At the r²SCAN+rVV10 level, S substituting for O near the interface of amorphous HfO2 on single-layer WS2 (3.0 Å into the amorphous HfO2 from interface 1, at a site bonded to 3 Hf) (remark: one site in one model; one charge is only metastable; includes a wider rearrangement of the stack; not converged with the cell's size; the same calculation in HSE06 missed its lab check) shows a trap energy above the valence band of 1L WS2, +3/+2 transition of -0.07 eV.